Q: What does r²SCAN+rVV10 give for H3OAsF6 in #2?
A: The effective mass of electrons is 0.79 m₀.

Task: estimate the r2SCAN result for MnIrZn2 in Fm-3m.
Answer: Re(ε) at 633 nm 0.16 and imaginary dielectric function ε_2(633 nm) 21